Computed values

NiSnSb2S6 (No. 58) was studied in r2SCAN+rVV10, where its largest atom-resolved magnetic moment equals 1.34 μB, its volume magnetization μ_0M equals 0.00 T and its ferromagnetic stabilization energy relative to the lowest competing magnetic order equals -16 meV per magnetic atom.
LaCo2As3 (C2/c) was studied in r2SCAN+rVV10 (remark: the magnetic order is undecided), where its largest atom-resolved magnetic moment equals 0.98 μB, its volume magnetization μ_0M equals 0.13 T, its abs((N_↑ − N_↓)/(N_↑ + N_↓)) at E_F equals 5 % and its ferromagnetic stabilization energy relative to the lowest competing magnetic order equals 1 meV per magnetic atom.
Co2In2Si3 (No. 164) was studied in r²SCAN (remark: the magnetic order is undecided), where its largest atom-resolved magnetic moment equals 0.94 μB and its ferromagnetic stabilization energy relative to the lowest competing magnetic order equals -3 meV per magnetic atom.
Y2Fe3Ru (No. 166) was studied in PBEsol, where its largest atom-resolved magnetic moment equals 1.93 μB, its volume magnetization μ_0M equals 0.65 T, its abs((N_↑ − N_↓)/(N_↑ + N_↓)) at E_F equals 4 % and its ferromagnetic stabilization energy relative to the lowest competing magnetic order equals 45 meV per magnetic atom.
Within r²SCAN, MgCu4Sn-type YMgNi4 (remark: the magnetic order is undecided) is found to have a largest atom-resolved magnetic moment of 0.16 μB, a volume magnetization μ_0M of 0.07 T, an abs((N_↑ − N_↓)/(N_↑ + N_↓)) at E_F of 26 % and a ferromagnetic stabilization energy relative to the lowest competing magnetic order of 1 meV per magnetic atom.
Ti4Fe4Rh3Sn4 (No. 215) was studied in r²SCAN, where its largest atom-resolved magnetic moment equals 2.31 μB, its volume magnetization μ_0M equals 0.13 T, its abs((N_↑ − N_↓)/(N_↑ + N_↓)) at E_F equals 13 % and its ferromagnetic stabilization energy relative to the lowest competing magnetic order equals -44 meV per magnetic atom.
TiSi2O5 (No. 1) was studied in r2SCAN+U, where its largest atom-resolved magnetic moment equals 1.00 μB and its volume magnetization μ_0M equals 0.00 T.
Within r2SCAN+U, GaTi3O6 (P1) is found to have a largest atom-resolved magnetic moment of 0.65 μB, a volume magnetization μ_0M of 0.00 T and a ferromagnetic stabilization energy relative to the lowest competing magnetic order of -3 meV per magnetic atom.